First-principles data

## elementary step AlH(CH3)Br* → AlHBr* + CH3* on Al3Sc(111) with mixed Al/Sc termination
r2SCAN+rVV10//rev-vdW-DF2 results
remark: this method puts whole depositions too far uphill
ΔrE for separately adsorbed species: 0.14 eV

## amorphous SiO2 with 4.1 Si-CH3 per nm², etch step (*O)2Si(CH3)2 + HF(g) + H2O(g) → (*O)SiF(CH3)2 + *OH + H2O(g) (HF breaking the Si-O back bond, with H2O as the proton's relay), at the Si that starts bonded to O at 1.64, O at 1.65, C at 1.84 and C at 1.85 Å, whose 1.65 Å bond breaks, 1.45 nm² cell
RPBE//r2SCAN+rVV10 results
remark: not checked against measurements; may include the release of crowding strain; one patch of a glass that a learned potential made; one site of one small amorphous model
reaction energy from separated reactants to separated products: -0.46 eV
ΔE (separated reactants → adsorbed products): -0.30 eV